{"formula": "MgHgF4", "sg": "#65", "case": "-0.8% isotropic strain within the (100) plane", "xc": "CHGNet 0.3.0 (machine-learned potential)", "atomic volume [Å³ per atom]": 14.3}
{"formula": "SnMoS4", "sg": "#187", "case": "+1.5% isotropic strain within the (0001) plane", "xc": "PET-MAD-S 1.6+D3(BJ) (machine-learned potential)", "atomic volume [Å³ per atom]": 20.6}
{"formula": "NbNi4", "sg": "#87", "xc": "MACE-MPA-0 (machine-learned potential)", "compression modulus [GPa]": 208}
{"formula": "Rb2TiF6", "sg": "P-3m1", "case": "on the lattice of Rb2HfF6", "xc": "DFT-PBE", "average distance from each atom to its closest neighbor [Å]": 2.178, "⟨d⟩ from the Ti site to its 6 NNs [Å]": 1.902}